DFT results

- Li4Mn3O8 [R-3m]: PBE+U volume 9.6 A^3/atom
- Cs₂MgH₂F₂ [I4/mmm, tetragonal], -1.5% [001] uniaxial strain: DFT (PBEsol) mean strain normal to the load axis 0.251 %
- CoNiO₂ [P2/m, monoclinic], -2% (010) biaxial strain: DFT (PBE) longest Co bond length in the first coordination shell 2.099 angstrom, lattice strain perpendicular to the (010) planes 2.417 %
- Co₃Ni₃Sn₄S₄ [Cm, monoclinic]: r2SCAN meta-GGA (remark: doubtful: it includes the strain energy of another functional's geometry) E_f -0.32 eV/atom
- ordered In₀.₇₅Ga₀.₂₅P [P4̄m2, tetragonal], -0.8% (001) biaxial strain: DFT (PBE) lowest zone-centre optic mode frequency (negative when imaginary) 58.14 1/cm
- SrPd₂AsSb [I4mm, tetragonal]: PET-MAD-S 1.6 (machine-learned potential) volume 21.8 A^3/atom
- KBiTi₂O₆ [Fm3̄m, cubic]: r2SCAN meta-GGA (remark: doubtful) hole conductivity effective mass (directional harmonic mean) 1.415 m_e
- Os2FeSn [Fm-3m]: DFT (PBEsol) E_f 0.41 eV/atom
- CuSn₃O₄ [Pmm2, orthorhombic]: PBE+D3 electronic density of states near the Fermi level (within about 0.2 eV) 0.202 states/eV per atom
- arsenic(III) telluride (As₂Te₃), nanosheet, +1.2% equibiaxial in-plane strain: GLLB-SC CBM effective mass 0.11 m_e
- Na₄IrO₄ [I4/m, tetragonal]: DFT (PBE) largest on-site spin moment 1.628 μ_B
- ordered Ta₀.₄Nb₀.₆P [Amm2, orthorhombic]: DFT (PBE) volume 16.0 A^3/atom
- Mn₅FeSn₂ [Amm2, orthorhombic]: r2SCAN+rVV10 magnetic moment 2.65 μB/atom
- Co₃Mn₂S₂ [R3̄m, rhombohedral]: PET-OMat-S (machine-learned potential) volume 13.8 A^3/atom
- SrCuVF₇ [C2, monoclinic]: PBE+U E_f -3.08 eV/atom
- lead metastannate (PbSnO₃) [P4/mbm, tetragonal]: DFT (PBE) E_f -1.38 eV/atom
- GeSb2Te4 [I-4m2]: PET-OMAD-S (machine-learned potential) volume 30.6 A^3/atom
- Au2P3 [C2/m], +4.5% uniaxial strain along [001]: HSE06 hybrid DFT (remark: doubtful: the gap is so narrow that the bands may be crossed or inverted) computed lowest direct band-gap energy E_dir 0.577 eV
- In2PAs [P-4m2]: DFT (PBE) lowest zone-centre optic mode frequency (negative when imaginary) 57.36 1/cm
- Mn2SbCl [P3m1]: DFT (PBEsol) computed bandgap 0.00 eV
- AlB₃N₄ [Imm2, orthorhombic]: r2SCAN+D3(BJ) E_f -1.05 eV/atom
- eitelite Na₂MgC₂O₆, P = 5 GPa: DFT (PBE) volumetric strain -6.486 %
- WZ gallium(III) arsenide: PW91 elastic stiffness coefficient c33 139.4 GPa, elastic stiffness coefficient c44 32.30 GPa, ν_H 0.231, Vickers hardness predicted by an empirical model 6.046 GPa, longitudinal wave velocity of the polycrystalline aggregate 4.755 km/s, v_t (polycrystal) 2.812 km/s; vs measured: GaAs (F-43m): Poisson's ratio = 0.24, Knoop hardness = 750 kgf/mm², or 7.35 GPa (300 K), longitudinal speed of sound = 5.24 km/s, transverse speed of sound = 3.35 km/s (single crystal, 300 K, piezoelectrically active shear mode)
- PtRhCu₂ [C2/m, monoclinic]: DFT (PBEsol) mean Rh-site bond distance (CN = 12) 2.636 angstrom